Computed values

compound; space group; functional; temperature coefficient of resistivity at room temperature [% per K]; specific electrical resistance at 77 K [micro-ohm cm]; lowest 8 nm nanowire resistivity among the three axes at room temperature [micro-ohm cm]; current-weighted carrier mean free path ℓ (300 K) [nm]; τ_Drude (300 K) [fs]; electronic thermal conductivity LσT at room temperature (Wiedemann–Franz) [W/(m K)]
SrRu₂As₂; I4/mmm; r2SCAN; 0.35; 6.8; 56; 6.9; 12; 20
Ho₅S₇; C2/m; r2SCAN; 0.36; 12; 57; 8.5; 13; 9.9
Sc₄As₃S; Cmmm; r2SCAN; 0.39; 1.6; 32; 14; 19; 44
Y3Ni6Ga2; Im-3m; r2SCAN; 0.36; 16; 140; 3.5; 11; 7.4